First-principles data

[DFT-r2SCAN] amorphous Ga-Zn oxide (Ga:Zn = 1:1), Zn atom (neighbours O at 1.92, 1.92 and 2.00 Å; nearest metal Ga at 2.68 Å; 1.82 Å from the defect) at an O vacancy (charge +1; the missing O was bonded to 1 Ga and 2 Zn; nearest metals Ga at 1.6 Å, Zn at 1.8 Å, Zn at 2.3 Å, Ga at 3.1 Å and Ga at 3.5 Å) (remark: not checked against measurements; a learned potential made the glass; the isotropic part lacks core polarization; this form is never the stable one in HSE06): isotropic ⁶⁷Zn hyperfine coupling = 75.0 MHz, principal ⁶⁷Zn hyperfine value (smallest in size) = 63.0 MHz, principal ⁶⁷Zn hyperfine value (middle in size) = 69.0 MHz, principal ⁶⁷Zn hyperfine value (largest in size) = 94.0 MHz
[scalar-relativistic r2SCAN] an isolated pair of neutral O and Xe atoms, lowest electronic state found, the interaction energy over the bare nuclei's repulsion (remark: not checked against measurements): screening function (0.5 Å apart) = 0.0695, screening function (0.6 Å apart) = 0.0477, screening function (0.7 Å apart) = 0.0339, screening function (0.8 Å apart) = 0.0245, screening function (0.9 Å apart) = 0.0173, screening function (1 Å apart) = 0.0117
[r2SCAN+rVV10] B/P co-doped amorphous silica (3 B and 2 P per 14 Si, Si28B6P4O75 supercell), reaction P-O + H2O → P-OH + H-O of one molecule with one P-O bond, at one 1.58 Å bond selected for low product energy, attacked P coordinated by 4 O, leaving O by 1 P and 1 Si, P–O–Si angle 122° (remark: this method missed its lab check on reaction energies; the glass is a bond-switching model; other bonds change too): reaction energy (from the free gas and the empty glass, negative if favourable) = -0.76 eV
[r2SCAN+rVV10] slab model of the antipolar orthorhombic Pbca Hf0.5Zr0.5O2 (201) surface (free-standing, 8 cation layers), indexing cell: 10.0 × 5.2 × 5.1 Å, cation order: alternating Hf/Zr planes, adsorbates: none (remark: not checked against measurements): mean bond length in cation layer 1 (counted from the surface, mean of both faces) = 2.056 Å, mean bond length in cation layer 2 (counted from the surface, mean of both faces) = 2.144 Å, mean bond length in cation layer 3 (counted from the surface, mean of both faces) = 2.159 Å, mean bond length in cation layer 4 (counted from the surface, mean of both faces) = 2.141 Å